AgCm3SnS7 (space group P63)
functional: DFT-r2SCAN
ΔH_f: -1.55 eV/atom

Ba3LaV3O12 (space group Cm, no. 8)
functional: DFT-r2SCAN
ΔH_f: -3.14 eV/atom

TiVRu (space group Cmcm, no. 63)
functional: DFT-r2SCAN
ΔH_f: -0.49 eV/atom

Ca2InGaS5 (space group Cmc21, no. 36)
functional: DFT-r2SCAN
ΔH_f: -1.51 eV/atom

RbLiMg(BH4)4 (space group Aea2, no. 41)
functional: DFT-r2SCAN
ΔH_f: -0.34 eV/atom

Ni9Ga2Sb (space group P4/mmm, no. 123)
functional: DFT-r2SCAN
ΔH_f: -0.22 eV/atom

Ti2Cu2Zn (space group Cmmm, no. 65)
functional: DFT-r2SCAN
ΔH_f: -0.14 eV/atom

Sr6AgAu5 (space group Cmmm, no. 65)
functional: DFT-r2SCAN
ΔH_f: -0.68 eV/atom